Computed values

Within HSE06 on r2SCAN+rVV10 geometries, Hf0.5Zr0.5O2:Dy (Pca2₁, 6.25% cation-site substitution, 1.56% of O sites vacant for charge balance) (stress-free, one quasi-random Hf15Zr15Dy2O63 cell, lowest unconstrained path found for polarization reversal in 32 formula units) (remark: not checked against measurements) is found to have a switching barrier of 39.7 meV per formula unit.
dissociative ionization of gaseous CoF(CO)2 into Co(CO)2 + F⁺ + 2 e⁻ by electron impact was studied in PBE0-D3(BJ)//ωB97X-D3(BJ) (remark: not checked against measurements; the double hybrid and the other functionals disagree), where its thermochemical threshold energy at 0 K equals 22.02 eV.
L12 Cu3Pd (r2SCAN structure) was studied in r2SCAN+SOC, where its mean Fermi velocity equals 8.46 ×10⁵ m/s.
La3Pt4Zn4 (Immm) (r2SCAN structure, axes a < b < c) was studied in LAK, where its ballistic conductance per area (across the (111) plane) equals 0.475 ×10¹⁵ S/m².
La substituting for Ba at the 180° domain wall on (100) in tetragonal BaTiO3 (with a and b clamped to SrTiO3, charge +1, defect at (0, 0, 0) of the non-polar parent's cell, one defect per 65 Å² of wall, wall moving held flat) was studied in HSE06 on r2SCAN+rVV10 geometries (remark: not checked against measurements; may not be converged with the cell's length), where its barrier for the same area of wall without the defect equals 0.413 eV.
Within HSE06 hybrid DFT, Zn on Mo's site in 2H-MoS2 (P63/mmc) is found to have a distance from the Zn atom to its nearest neighbour, S (charge 0) of 2.46 Å, a displacement of the Zn atom from the lattice site (charge 0) of 0.06 Å, a distance from the Zn atom to its nearest neighbour, S (charge -1) of 2.47 Å, a displacement of the Zn atom from the lattice site (charge -1) of 0.07 Å, a distance from the Zn atom to its nearest neighbour, S (charge -2) of 2.45 Å and a displacement of the Zn atom from the lattice site (charge -2) of 0.06 Å.
the reaction Rh(acac)(cod)* → Rh(acac)* + cod* on Rh(111) precovered with 3.8 NH per nm² (1.57 nm² cell, acac: acetylacetonate, cod: 1,5-cyclooctadiene) was studied in r2SCAN+rVV10//rev-vdW-DF2 (remark: the same calculation in rev-vdW-DF2 missed its lab check on clean surfaces' barriers; DFT didn't follow the whole path; the slab's lower magnetic state isn't used), where its activation barrier from the adsorbed reactant equals 2.32 eV and its energy of the transition state relative to the gas-phase reactant equals -0.27 eV.
F adatom on Mo(110) already carrying 8.0 O atoms/nm² (1.12 nm² cell) was studied in RPBE//rev-vdW-DF2 (remark: the same calculation in rev-vdW-DF2 missed its lab check on clean surfaces), where its adsorption energy (negative if bound) equals -4.43 eV and its change in adsorption energy from the clean surface (positive if weaker) equals 0.19 eV.